Computed values

[SevenNet-0+D3(BJ) (machine-learned potential)] monoclinic SnSiCO₆ [P2]: formation energy = -1.7 eV/atom